According to r²SCAN+rVV10, the band of the rock of CH2 bonded to C and N (mixed with the rock of CH3 bonded to C; the 2nd highest in wavenumber of 3 such; one mode per cell) at the reacting site after the step O-H* + Hf(NEt2)4 → O-Hf(NEt2)3* + HNEt2 on hydroxylated α-cristobalite SiO2(101) (single silanols, 4.9 OH/nm²) (supercell cross-section 1.6 nm²) (remark: not checked against measurements; the product may have lower forms) has an infrared intensity (per cell, field normal to the surface) of 0.2 km/mol.